Simulation summary

Within PBEsol ΔSCF on r²SCAN geometries, a Zn substitutional on Ti (Zn_Ti) in rutile titanium dioxide (P42/mnm) (charge -2, atom: Ti with 6 O at 1.88 to 2.00 Å, 2.9 Å from the defect) (remark: such values missed their lab check, which had only other elements) is found to have a Ti 2p BE shift vs. pristine crystal of -0.15 eV.
A Ti atom (bonded to 1 H at 1.85 Å and 5 N at 2.01 to 2.18 Å; bonded to the added H; in the electrode's outer plane) at interstitial H (1.7 Å into the monoclinic HfO2(010) from the electrode's outer plane) in a stack of HfO2 (monoclinic, (010) orientation) between TiN(001) electrode layers was studied in PBEsol ΔSCF on r²SCAN geometries (remark: atoms' shifts narrowly missed their lab check; one small model of the interface; the stack has a lower, rebuilt form; includes a wider rearrangement of the stack; atoms move off their sites), where its defect-induced shift in the Ti 2p binding energy of the same atom equals -0.16 eV, its initial-state part of the defect-induced Ti 2p BE shift (same atom, with vs. without the defect) equals -0.28 eV and its final-state term of ΔE_B(Ti 2p) relative to the same atom in the defect-free model equals 0.12 eV.